Computed values

Within rSCAN, CaAsH (P21/m) is found to have a ΔHf of -0.8 eV per atom.
BiSc3Te6 (R3m, no. 160) was studied in LDA (remark: doubtful: it includes the strain energy of another functional's geometry), where its ΔHf equals -0.9 eV per atom.
Al6PAs4Sb (P3m1, no. 156) was studied in r²SCAN, where its ΔHf equals -0.6 eV per atom.
Within PBEsol, Ba2LiO2Br (R-3m) is found to have a ΔHf of -2.3 eV per atom.
Within r²SCAN, Na2LaBiTe4 (P2/m, no. 10) is found to have a ΔHf of -1.1 eV per atom.
Within MACE-MPA-0 (machine-learned potential), WMoRhAl9 (P312, no. 149) is found to have a ΔHf of -0.3 eV per atom.
In3As2 (R-3m, no. 166) was studied in HSE06, where its ΔHf equals -0.1 eV per atom.
CoPdNi4 (P3m1, no. 156) was studied in PET-OMat-S (machine-learned potential), where its ΔHf equals 0.1 eV per atom.
Ca2Cu3Sn (R-3m, no. 166) was studied in r²SCAN, where its ΔHf equals -0.2 eV per atom.
BaLa2ZnSe5 (I4/mcm, no. 140) was studied in r²SCAN, where its ΔHf equals -2.0 eV per atom.
MnZnSn (P4/nmm) was studied in SevenNet-0 (machine-learned potential) (remark: not the ground state), where its ΔHf equals 0.0 eV per atom.
Al3GaTe4 (Pm-3m) was studied in PET-MAD-S 1.6 (machine-learned potential), where its ΔHf equals -0.3 eV per atom.
BaSr2I6 (R-3m, no. 166) was studied in r²SCAN+rVV10, where its ΔHf equals -2.2 eV per atom.
IrCoZnGa (F-43m) was studied in HSE06, where its ΔHf equals -0.2 eV per atom.
LiSrTlCl6 (P312, no. 149) was studied in LDA (remark: doubtful: it includes the strain energy of another functional's geometry), where its ΔHf equals -1.7 eV per atom.
Within MACE-MPA-0 (machine-learned potential), K2InBr5 (C2, no. 5) is found to have a ΔHf of -1.5 eV per atom.